At the LAK on r2SCAN geometries level, a Zn atom (neighbours O at 1.91, 1.92 and 2.08 Å; nearest metal Ga at 2.82 Å; 1.88 Å from the defect) at an O vacancy (charge +1; the missing O was bonded to 1 In, 1 Ga and 1 Zn; nearest metals In at 1.7 Å, Zn at 1.9 Å, Ga at 2.7 Å, Zn at 2.9 Å and Zn at 3.6 Å) in amorphous InGaZnO4 of low density (4.75 g/cm³) (remark: not checked against measurements; a learned potential made the glass; the isotropic part lacks core polarization; this form is never the stable one in HSE06) shows a ⁶⁷Zn Fermi contact coupling constant of 219 MHz, a ⁶⁷Zn HFC tensor principal value of least magnitude of 208 MHz, an intermediate-magnitude ⁶⁷Zn A-tensor principal component of 210 MHz and a principal value of A(⁶⁷Zn) with the largest magnitude of 238 MHz.